{"compound": "Y5Ge3", "space_group": "P63/mcm", "method": "DFT-PBEsol", "computed band gap [eV]": 0.00, "lab value": "band gap 0 eV (metallic, no gap)"}
{"compound": "O3SnTi", "space_group": "P-31m", "method": "r2SCAN+rVV10", "average volume per atom [Å³/atom]": 19.9}
{"compound": "Dy4Ge3S12", "space_group": "R3c", "system": "temperature: 300", "method": "DFT-r2SCAN", "lattice contribution to the thermal conductivity at 300 K, maximized over direction (Boltzmann equation, r2SCAN functional) [W/(m K)]": 0.76, "directionally averaged lattice thermal conductivity κl at 300 K for a monoisotopic composition (Peierls–Boltzmann equation, r2SCAN) [W/(m K)]": 0.53, "fractional four-phonon contribution to the inverse lifetime of heat-carrying phonons at 300 K from Boltzmann transport theory at the r2SCAN level [%]": 21, "r2SCAN BTE mean free path Λ50 at 50% thermal conductivity accumulation at 300 K [nm]": 3.5}
{"compound": "H-BLaO3", "method": "DFT-r2SCAN", "modulus of rigidity (G) [GPa]": 45, "modulus of elasticity in tension [GPa]": 119}
{"compound": "CaI2O6", "space_group": "P21", "method": "DFT-r2SCAN", "formation enthalpy [eV per atom]": -1.10, "lab value": "CaI2O6 (P21/c): formation enthalpy -1002.5 kJ/mol (single crystal, 298 K)"}
{"compound": "AgAsSr", "space_group": "P63/mmc", "method": "r2SCAN+rVV10", "formation enthalpy [eV per atom]": -0.92}
{"compound": "AlH3", "space_group": "R-3c", "method": "DFT-r2SCAN", "magnetization M [μ_B/atom]": 0.00}
{"compound": "GeMgSe4Zn", "space_group": "I-4", "system": "temperature: 300, carriers: holes, doping: 19", "method": "phonons at Γ and the response to a field (r2SCAN+rVV10)", "static dielectric constant used in AMSET": 8.4, "effective phonon energy for polar optical scattering [meV]": 29}
{"compound": "Pd3Zr", "space_group": "Pm-3m", "method": "DFT-r2SCAN", "magnetization M [μ_B/atom]": 0.00}
{"compound": "O5TeTlV", "space_group": "Pna21", "system": "wavelength: 1064", "method": "at 1064 nm, r2SCAN carried to HSE06's gap by Miller's rule", "largest phase-matchable effective SHG coefficient at 1064 nm [pm/V]": 0.00, "d_eff²/n³ for phase-matched SHG at 1064 nm [pm²/V²]": 0.00, "orientationally averaged second-order non-linear coefficient d for a 1064 nm pump [pm/V]": 3.21, "max. d_SHG (all polarizations parallel, λ = 1064 nm) [pm/V]": 5.37}
{"compound": "CsMn2P2", "space_group": "I4/mmm", "method": "DFT-r2SCAN", "magnetization M [μ_B/atom]": 0.00}
{"compound": "BCoNY", "space_group": "P4/nmm", "method": "DFT-r2SCAN", "lowest principal value of ρe-ph at 300 K from the r2SCAN functional [μΩ-cm]": 16.11, "ratio of the largest to the smallest principal resistivity calculated with r2SCAN": 1.29, "phonon contribution to the resistivity at 77 K (Ziman formula, r2SCAN meta-GGA) [μΩ-cm]": 1.08, "phonon-limited temperature coefficient of resistivity α (r2SCAN, 300 K) [% per K]": 0.457, "Drude relaxation time at 300 K [fs]": 46.0, "intraband plasma energy at the r2SCAN level [eV]": 2.47}
{"compound": "PdSnY", "space_group": "Pnma", "method": "a learned potential, quasi-harmonic to first order, on a structure that the potential relaxed and DFT didn't", "direction-averaged linear CTE at 300 K (MLIP) [×10⁻⁶ K⁻¹]": 11.1, "average linear CTE (300–1000 K, MLIP) [×10⁻⁶ K⁻¹]": 11.4, "average Grüneisen parameter at 300 K from a machine-learning potential": 1.85, "αV KT (300 K, ML potential) [MPa/K]": 3.45, "αa(300 K) from a machine-learned interatomic potential [×10⁻⁶ K⁻¹]": 13.0, "coefficient of thermal expansion in the b direction at 300 K calculated with a machine learning interatomic potential [×10⁻⁶ K⁻¹]": 9.8}
{"compound": "Sr2UN3Br", "space_group": "P63/mmc", "method": "DFT-HSE06", "computed direct gap Eg^dir [eV]": 2.09}
{"compound": "TlPbI3", "space_group": "Cmcm", "method": "r2SCAN, of the electrons alone", "refractive index anisotropy (Δn)": 0.135, "optical refractive index": 2.480}
{"compound": "BaLi2Mg2Si2", "space_group": "R-3m", "system": "temperature: 300", "method": "a constant relaxation time in r2SCAN with spin-orbit coupling", "intrinsic (undoped) thermoelectric power at 300 K [uV/K]": -18}